DFT results

Task: estimate the r²SCAN+rVV10 result for KAuPTe3 (C2/m).
Answer: 5s-projected electron count per Te site in the occupied bands 1.9, occupied Te 5s band center relative to the valence band maximum -10.96 eV, 5p-projected electron count per Te site in the occupied bands 4.4 and occupied Te 5p band center relative to the valence band maximum -2.55 eV

Q: What does DFT-r2SCAN give for HoCoGe (Pnma)?
A: The average on-site plus induced spin moment μ_s per Co is 1.07 μ_B.

Q: What does DFT-r2SCAN give for Mg2Ca5Sr5 (C2/m, monoclinic)?
A: The mean Bader charge on strontium atoms is 0.78 e, the mean Bader charge on calcium atoms is 0.08 e and the mean Bader charge on magnesium atoms is -2.17 e.

Q: What does r²SCAN+rVV10 give for Ga2NaKBr8 (R-3, rhombohedral)?
A: The CBM effective mass is 0.48 m_e.

Task: estimate the DFT-r2SCAN result for Ga3RuZr3 (C2/m, monoclinic).
Answer: plasma energy 2.58 eV, rms electron group velocity at E_F 2.68 ×10⁵ m/s, ρλ 21.5 ×10⁻¹⁶ Ω m², smallest intraband plasma frequency 2.02 eV, maximum plasma energy ħω_p 3.10 eV and ρ × λ (best axis) 15.4 ×10⁻¹⁶ Ω m²

Task: estimate the DFT-r2SCAN result for Ga6Pd7Zr4 (Im-3m, cubic).
Answer: reflectance at 450 nm 46 %, reflectance at 550 nm 45 %, reflectance at 633 nm 47 % and reflectance at 650 nm 46 %

Q: What does DFT-r2SCAN give for Ag2KF3 (Cmc21, orthorhombic)?
A: The mean Bader charge on potassium atoms is 0.88 e, the mean Bader charge on silver atoms is 0.71 e and the mean Bader charge on fluorine atoms is -0.77 e.

Q: What does r²SCAN+rVV10 give for Nb2Se3 (P3m1, trigonal)?
A: The real part of the relative permittivity at 633 nm is 9.9 and the Im(ε) at 633 nm is 11.

Q: What does r²SCAN+rVV10 give for NbBi (Pmma)?
A: The real part of the relative permittivity at 633 nm is 3.6 and the Im(ε) at 633 nm is 27.

Q: What does r²SCAN+rVV10 shifted to the HSE06 gap give for Np2YTl3Se6 (C2/m, monoclinic)?
A: The refractive index n for 589 nm light polarised normal to (001) is 2.86, the real part of the refractive index for E ∥ b at 589 nm is 3.31 and the RI at 589 nm (along a) is 3.31.

Task: estimate the DFT-r2SCAN result for WNa3N3 (Cc, monoclinic).
Answer: shear modulus μ 30.9 GPa, Young's modulus 78.7 GPa, Poisson ratio 0.27, crystallographic density D_x 4.60 g/cm^3, incompressibility K 57.6 GPa and elastic anisotropy (universal index) 0.54

Q: What does r²SCAN+rVV10 give for Am2Se2S (Cmcm)?
A: The volume per atom is 25.6 A^3/atom.